[r2SCAN+D3(BJ)] GaSbO4 (space group F-43m) (remark: without LO-TO splitting): highest optical phonon frequency at Γ = 1019 cm^-1
[DD-PBE0] FrLi3S2 (francium lithium sulfide) (space group P-3m1): theoretical smallest valence-to-conduction band gap at the same k-point = 5.143 eV
[PET-OMAD-S+D3(BJ) (machine-learned potential)] CdCuAgGeSeS3 (space group P1): polycrystalline shear wave velocity = 1.875 km s⁻¹, θ_D^el = 229.2 K
[SevenNet-l3i5+D3(BJ) (machine-learned potential)] CdMg2TeO6 (space group R3): G_VRH = 54.49 GPa, Hill Young's modulus E_H = 143.6 GPa, elastic stiffness constant C11 = 226.4 GPa, elastic stiffness constant C12 = 106.5 GPa, elastic stiffness constant C13 = 78.36 GPa, elastic stiffness constant C33 = 209.7 GPa